Formula	System	Method	Remark	Equilibrium defect charge for any Fermi-level position in the band gap of 4H-SiC [e]
a Si dangling bond (backed by three C) with B in place of the Si near the interface of SiO2 on the polar faces of 4H-SiC	0.8 Å into the 4H-SiC from interface 1, the Si face, (0001), of 4H-SiC against SiO2	TASK	one site in one model; shallow levels aren't counted	0.00